First-principles data

| formula | space group | measured | method | result |
|---|---|---|---|---|
| SiO2 | P6222 | density 2.52 g/cm³ (α-quartz (high-temperature form)), a = 4.999, c = 5.457 Å (high quartz, high-temperature form) | r²SCAN | mass density 2.433 g cm⁻³; average nearest-neighbor distance ⟨d_NN⟩ 1.609 Å; unit-cell parameter c 5.544 Å; closest interatomic contact involving silicon 1.609 Å |
| Ga3P2As | P3m1 | - | PBE | mass density 4.400 g cm⁻³; average nearest-neighbor distance ⟨d_NN⟩ 2.398 Å; unit cell dimension a 3.948 Å; unit-cell parameter c 9.675 Å; mean bond length between the Ga site and its 4 nearest neighbours 2.418 Å |
| Pb3CdS2Te2 | P4/mmm, no. 123 | - | PBE | mass density 7.286 g cm⁻³; average nearest-neighbor distance ⟨d_NN⟩ 3.083 Å; unit cell dimension a 4.363 Å; unit-cell parameter c 12.61 Å; mean bond length between the Cd site and its 4 nearest neighbours 3.082 Å |
| Na2O | Pn-3m, no. 224 | Na2O (Fm-3m): density 2.395 g/cm³ | PBE | mass density 1.571 g cm⁻³; average nearest-neighbor distance ⟨d_NN⟩ 2.199 Å; unit cell dimension a 5.079 Å; mean bond length between the Na site and its 2 nearest neighbours 2.199 Å |